DFT results

B3LYP-D4/C-PCM run on second intermediate in the aqueous cleavage of the Si-O bond of Si(OH)F2-OH by HF with HCl, 3 further explicit waters, etchant at 1 mol/L, its parts already together, associative path; at this point: adduct finished: Si–O distance to the leaving group = 1.846 Å
B3LYP-D4/C-PCM run on fourth intermediate in the aqueous cleavage of the Si-O bond of SiF3-OSi(OH)3 (a cluster model of SiO2) by acid hydrolysis with H3O⁺, 2 further explicit waters, etchant at 1 mol/L, associative path; at this point: adduct finished: Si–O distance to the leaving group = 2.087 Å
B3LYP-D4/C-PCM run on aqueous Si(CH3)2-O in the ring Si(CH3)2O(SiH2O), before any attack on the bond shown by the dash finished: Si–O distance to the leaving group = 1.710 Å
B3LYP-D4/C-PCM run on third intermediate in the aqueous cleavage of the Si-O bond of SiF-O at a corner of the prism Si6O9, on the edge between its two triangles, whose other corners bear H (a cluster model of SiO2) by HF, 3 further explicit waters, etchant at 1 mol/L, associative path; at this point: adduct finished: Si–O distance to the leaving group = 2.015 Å
B3LYP-D4/C-PCM run on first intermediate in the aqueous cleavage of the Si-O bond of Si(OSiH3)(OH)F-OSiH3 (a cluster model of SiO2) by HF2⁻ with NH4⁺, 3 further explicit waters, etchant at 1 mol/L, its parts already together, associative path; at this point: adduct finished: Si–O distance to the leaving group = 1.673 Å
ωB97X-D3(BJ) run on gas-phase conversion of SiH2I2 to SiHI2OOH via protonolysis by H2O2 with release of H2 finished: r_Si–O (new bond in product 1) = 1.67 Å, Si–O Mayer bond order in the first product (new bond) = 1.23, Hirshfeld atomic charge of silicon in product 1 = 0.30 e, newly formed H–H bond length in the second product = 0.76 Å, MBO of the newly formed H–H bond in the second product = 1.00
B3LYP-D4/C-PCM run on initial intermediate of aqueous acid hydrolysis with H3O⁺ of the Si-O bond in Si(OH)F2-OSiH3, a cluster model for SiO2, 1 further explicit water, etchant at 1 mol/L, associative path; at this point: adduct finished: Si–O distance to the leaving group = 1.620 Å
B3LYP-D4/C-PCM run on first transition state in the aqueous cleavage of the Si-O bond of Si(C6H5)(OH)2-OSiH3 (a cluster model of a low-k film or a silane's monolayer) by F⁻, 3 further explicit waters, etchant at 1 mol/L, associative path; at this point: Si-F forms finished: Si–O distance to the leaving group = 1.698 Å, imaginary frequency (absolute value) = 111 1/cm, forming Si–F bond distance = 2.115 Å, angle θ between the incipient bond and the bond to the leaving group (LG) = 175 deg
B3LYP-D4/C-PCM run on third transition state in the aqueous cleavage of the Si-O bond of SiF3-OGa(OH)2(H2O) (a cluster model of a silicate of Ga) by water, 3 further explicit waters, in pure water, associative path; at this point: Si-O breaks finished: Si–O distance to the leaving group = 2.539 Å, imaginary frequency (absolute value) = 61 1/cm
B3LYP-D4/C-PCM run on intermediate in the aqueous cleavage of the Si-O bond of Si(CH3)F2-OSiH3 (a cluster model of a low-k organosilicate) by F⁻, 3 further explicit waters, etchant at 1 mol/L, associative path; at this point: adduct finished: Si–O distance to the leaving group = 1.666 Å
B3LYP-D4/C-PCM run on the second transition state in the aqueous cleavage of the Si-O bond of Si(OSiH3)(OH)2-OSiH3 (a cluster model of SiO2) by HF2⁻, 6 further explicit waters, etchant at 1 mol/L, associative path; at this point: H transfer finished: Si–O distance to the leaving group = 1.880 Å, imaginary frequency (absolute value) = 74 1/cm
B3LYP-D4/C-PCM run on intermediate for Si-O bond breaking in SiGe wet etching by aqueous F⁻ (cluster model SiH(GeH3)2-OH), 3 further explicit waters, etchant at 1 mol/L, associative path; at this point: adduct finished: Si–O distance to the leaving group = 1.709 Å, silicon–fluorine distance in the new bond = 1.812 Å, ∠(new ligand–central atom–leaving group) = 88 deg
B3LYP-D4/C-PCM run on the third transition state in the aqueous cleavage of the Si-O bond of SiF3-OSn(OH)3 (a cluster model of a silicate of Sn) by acid hydrolysis with H3O⁺, 3 further explicit waters, etchant at 1 mol/L, associative path; at this point: Si-O breaks finished: Si–O distance to the leaving group = 2.491 Å, imaginary frequency (absolute value) = 51 1/cm
B3LYP-D4/C-PCM run on second transition state in the aqueous cleavage of the Si-O bond of Si(NH2)2(OH)-OSiH3 (a cluster model of silicon oxynitride) by HF with HCl, 3 further explicit waters, etchant at 1 mol/L, its parts already together, associative path; at this point: H transfer finished: Si–O distance to the leaving group = 1.654 Å, imaginary frequency (absolute value) = 423 1/cm
B3LYP-D4/C-PCM run on transition state 4 for H3PO4-mediated Si-O bond scission in SiF3-OSi(OH)3, a cluster model of SiO2, in aqueous solution, 4 further explicit waters, etchant at 1 mol/L, associative path; at this point: H transfer finished: Si–O distance to the leaving group = 1.973 Å, imaginary frequency (absolute value) = 268 1/cm
B3LYP-D4/C-PCM run on aqueous first transition state for cleaving the Si-O bond of Si(OH)F2-OSiH3 (a SiO2 cluster) by acid hydrolysis involving H3O⁺, 4 further explicit waters, etchant at 1 mol/L, associative path; at this point: Si-O forms finished: Si–O distance to the leaving group = 1.603 Å, imaginary frequency (absolute value) = 162 1/cm, forming Si–O bond distance = 2.227 Å, angle θ between the incipient bond and the bond to the leaving group (LG) = 85 deg